Calculated properties

Within PBEsol+DMFT, BaTiP2S8 (P-3) is found to have a largest long-lived d-shell local moment in the paramagnetic state of 0.000 μ_B and a max. d-shell μ_inst of 1.441 μ_B.
Within HSE12s, Pt3Ag2Cu (#164) is found to have a calculated E_gap of 0.00 eV.